Q: What does GGA-PBEsol give for the band of the Si-O stretch of O bonded to Hf and Si (mixed with the C-C stretch of CH3 bonded to C; the higher in wavenumber of 2 such; one mode per cell) at the reacting site before the step (O)2Hf(NEtMe)2* + H2O → (O)2Hf(NEtMe)(OH)* + HNEtMe (earlier: Hf(NEtMe)4 binds at O-H and loses NEtMe as HNEtMe, then the grafted group loses NEtMe as HNEtMe to another O-H) on a-SiO2 (4.1 OH/nm²) (cell covering 1.5 square nanometres) (remark: not checked against measurements; one small patch, and a learned potential made the glass; rough, from few k-points)?
A: The infrared intensity (per cell, summed over both in-plane directions) is 96 km/mol.